Computed values

compound & space group & case & theory & remark & formation energy [eV] \\
\hline
Hf5 N6 Sc1 & C2/m, No. 12 & neutral vacancy on the N sublattice (V$_\text{N}$) (site 1 of 2), 36-atom cell, μ$_i$ = μ$_i$(pure element) & r2SCAN & doubtful & 3.69 \\
Ca1 Si1 Zn1 & P6$_3$/mmc, No. 194 & neutral vacancy on the Zn sublattice (V$_\text{Zn}$), 54-atom cell, μ$_i$ = μ$_i$(pure element) & PBEsol & - & 1.41 \\
Fe2 Mn1 Sn1 & R$\bar{3}$m, No. 166 & neutral vacancy on the Sn sublattice (V$_\text{Sn}$), 32-atom cell, μ$_i$ = μ$_i$(pure element) & r2SCAN & doubtful: it includes the strain energy of another functional's geometry & -1.51 \\
K2 Na2 S1 Se1 & P4mm, No. 99 & neutral H in an interstitial position (H$_\text{i}$), 24-atom cell, μ$_i$ = μ$_i$(pure element) & PBEsol+D3(BJ) & doubtful: it includes the strain energy of another functional's geometry & 1.66 \\